formula  space group  case  experiment  theory  remark  result
tetragonal In4NAs2Sb  I-42m  at 0.5 GPa  -  r2SCAN meta-GGA  without LO-TO splitting  highest zone-center phonon frequency 480 cm⁻¹
trigonal AlB2P3  P3m1  at 8 GPa  -  SOGGA  -  lowest optical phonon at the zone centre (negative if imaginary) 85.17 cm⁻¹
In7SnPb  P312  -  -  PET-OMAD-S (machine-learned potential)  -  shear modulus (Hill average) 4.95 GPa; Young's modulus (Hill average) 14.30 GPa; highest zone-centre vibration of the computed cell 95.56 cm⁻¹; energy of mixing from In7Sn2 and In7Pb2 in the P-31m structure 1.070 meV/atom; Poisson's ratio (Hill average) 0.445; longitudinal speed of sound in a polycrystal 2.504 km/s
trigonal ZnHg2Be3S6  P3m1  -  -  MS0  -  mean electron effective mass 0.28 electron masses
WAs2  C2/m  +2.4% biaxial strain in the (010) plane  -  HSE06 hybrid DFT  -  density of states within about 0.2 eV of the Fermi level 0.245 states/eV per atom; energy relative to the unstrained cell 22.40 meV/atom; mean in-plane stress, positive in tension 8.495 GPa
hexagonal AlGaPd2Ag4  P-6m2  -  -  GGA-PBEsol  -  formation energy -0.21 eV per atom
orthorhombic V2K2Br5Cl  Amm2  -  -  r²SCAN+rVV10  not the ground state  mean electron effective mass 0.96 electron masses
3R graphite (carbon)  -  uniaxially strained by +2% along [11-20], zero transverse strain  -  r²SCAN+rVV10  -  lowest optical phonon at the zone centre (negative if imaginary) 880.8 cm⁻¹
tetragonal GaAlNaLiS4  I-4  -  -  revTPSS  -  volume 21.7 Å³ per atom
rhombohedral TaZr3C2N2  R-3m  (0001) biaxial strain, ε_∥ = +3%, ε_⊥ = 0  -  r2SCAN meta-GGA  without LO-TO splitting  highest zone-center phonon frequency 608 cm⁻¹
rhombohedral MoNb3S8  R3m  biaxial ε_∥ = +3%, (0001) plane  -  r²SCAN+D3(BJ)  -  density of states within about 0.4 eV of the Fermi level 0.651 states/eV per atom; energy relative to the unstrained cell 26.33 meV/atom; mean in-plane stress, positive in tension 6.981 GPa
hexagonal CdKP  P63/mmc  -  -  PET-OMat-S (machine-learned potential)  -  bulk modulus 28 GPa
cubic PtTiSi  F-43m  biaxial ε_∥ = -0.5%, (001) plane  -  r2SCAN meta-GGA  -  density 8.937 g/cm³; mean distance to the nearest neighbour 2.538 Å; shortest distance from Pt to its first shell of neighbours 2.538 Å; longest distance from Pt to its first shell of neighbours 2.538 Å; strain normal to the (001) plane 0.581 %
La2Rh4ZnIn5  Cmmm  -  -  PET-OMat-S (machine-learned potential)  doubtful: the cell and its end members may not have kept one structure  energy of mixing from LaRh2Zn3 and LaRh2In3 in the P6/mmm structure 7.158 meV/atom
trigonal Sn5Si2C  P3m1  at 8 GPa  -  PET-OMAD-S (machine-learned potential)  without LO-TO splitting  highest zone-center phonon frequency 730 cm⁻¹
orthorhombic AgYTeSe  Cmm2  -  -  WC  doubtful: it includes the strain energy of another functional's geometry  energy of mixing from YAgSe2 and YAgTe2 in the P-421m structure 10.21 meV/atom
tetragonal Zn2MnBa2As2O2  I4/mmm  biaxial ε_∥ = +0.5%, (001) plane  -  r2SCAN meta-GGA  -  lowest optical phonon at the zone centre (negative if imaginary) 60.92 cm⁻¹
monoclinic ZrCdGeO5  C2/c  -  -  HISS  -  calculated band gap 5.42 eV
rocksalt chromium mononitride  Fm-3m  -  -  GGA-PBEsol  -  net magnetic moment 0.88 μB per atom
w-BN  P63mc  -  BN (phase not stated): band gap 6.4 eV (300 K, indirect)  BLYP  -  calculated band gap 5.68 eV
tetragonal Cu4AgRh  P4/mmm  -  -  r2SCAN meta-GGA  -  density of states within about 0.2 eV of the Fermi level 0.648 states/eV per atom; Drude plasma energy (mean over directions) 5.632 eV; Drude plasma energy (in the basal plane) 6.059 eV; Drude plasma energy (along c) 4.661 eV; resistivity times mean free path, ρλ (mean over directions) 8.988 10⁻¹⁶ Ω m²; resistivity times mean free path, ρλ (in the basal plane) 7.639 10⁻¹⁶ Ω m²
tetragonal Ga6PtCa  P4/mmm  -  -  GGA-PBEsol  -  density of states within about 0.2 eV of the Fermi level 0.296 states/eV per atom; shear modulus (Hill average) 29.94 GPa; Young's modulus (Hill average) 79.58 GPa; elastic constant C11 117.8 GPa; elastic constant C12 38.97 GPa; elastic constant C13 67.56 GPa
SnZnS2  R3m  -  -  DFT-LDA  -  hole mass (harmonic mean over directions) 0.562 m_e
cubic AuCuV6  Pm-3  -  -  HSE06 hybrid DFT  doubtful  net magnetic moment 0.63 μB per atom